Q: What does r²SCAN give for MoVCsO6 [Ima2] (remark: without LO-TO splitting)?
A: The highest optical phonon frequency at Γ is 947 1/cm.

Q: What does r2SCAN+rVV10 give for CdLa2S4 [I-42d] (remark: without LO-TO splitting)?
A: The highest optical phonon frequency at Γ is 312 1/cm.